HSE06 on r2SCAN geometries run on single Ni interstitial in bond-switching amorphous SiO₂ of ordinary density, charge 0, mean over cells' lowest sites (remark: not checked against measurements; the glass is a bond-switching model) finished: insertion energy relative to an isolated Ni atom = -0.92 eV
PBE0-D3(BJ) on r2SCAN+rVV10 geometries run on Zr₂Al₂O₇ (amorphous), one Ar atom, at one cell's lowest site, centred 2.5 Å from the nearest atom of the undisturbed glass, closest contact Ar to O 2.64 Å (remark: not checked against measurements; a learned potential made the glass) finished: gas insertion energy E_ins (w.r.t. the free gas, negative for binding) = 1.07 eV
r2SCAN+rVV10 on r2SCAN geometries run on an extra Ga atom in amorphous LaAlO3, charge +3, Fermi level at mid-gap, mean over cells' lowest sites (remark: not checked against measurements; a learned potential made the glass; the glass settled further in some cells) finished: dissolution energy relative to bulk Ga = -0.20 eV, insertion energy relative to an isolated Ga atom = -3.23 eV
r2SCAN+rVV10 on rescaled r2SCAN geometries run on tetragonal tungsten disilicide (WSi₂) in No. 139, interstitial C atom, most stable site, C taken from CH4 with release of H2 (remark: not checked against measurements) finished: dissolution energy neglecting zero-point vibrations = 6.01 eV, solution energy including r2SCAN zero-point energy = 5.47 eV
RPBE on r2SCAN geometries run on hexagonal vanadium mononitride (VN) in No. 187, Ga on the N site, rich limits set by the pure elements or spontaneous vacancies, ignoring other compounds (remark: not checked against measurements) finished: solution energy of Ga under V-rich conditions, relative to bulk Ga = 6.06 eV, solution energy of Ga under N-rich conditions, relative to bulk Ga = 8.01 eV
DD-PBE0 on r2SCAN geometries run on added iridium atom in amorphous SiOₓ at x = 1.75, charge +3, Fermi level at mid-gap, mean over cells' lowest sites (remark: not checked against measurements; the glass is a bond-switching model) finished: insertion energy relative to an isolated Ir atom = 1.84 eV
PBEsol on r2SCAN geometries run on an extra Fe atom in amorphous HfO2, charge +1, Fermi level at mid-gap, mean over cells' lowest sites (remark: not checked against measurements; a learned potential made the glass; the glass settled further in some cells) finished: dissolution energy relative to bulk Fe = 1.55 eV, insertion energy relative to an isolated Fe atom = -4.10 eV
r2SCAN+rVV10 on r2SCAN geometries run on Ir atom inserted into amorphous SiOCN containing 11% H, charge 0, mean over cells' lowest sites (remark: not checked against measurements; the glass is a bond-switching model) finished: dissolution energy relative to bulk Ir = 2.71 eV, insertion energy relative to an isolated Ir atom = -4.87 eV